Computed values

initially bare amorphous HfO2, then modified (added HCl: 7.5 per nm²), recoil ejection of H2O from the surface, kick along the outward normal to the group H2O as a whole, which has no covalent bonds to the surface and whose O lies 0.14 Å below the highest atom, 1.19 nm² cell at 0 K / r2SCAN+rVV10 on r2SCAN geometries (remark: not checked against measurements; a learned potential made the glass) / E_removal (neutral H2O to infinite separation, unrelaxed) 0.77 eV
Sn substituting for Al at the Σ5 (310)[001] symmetric tilt grain boundary in θ-CuAl2, 1.1 solute atoms per nm² / DFT (r2SCAN) (remark: may include another fault beside the boundary) / minimum Sn-Al distance 2.79 angstrom / minimum Sn-Cu distance 2.89 angstrom / net atomic charge of the Sn solute from Bader analysis -0.42 e / Δδ_n (normal expansion, relative to clean GB) 0.05 angstrom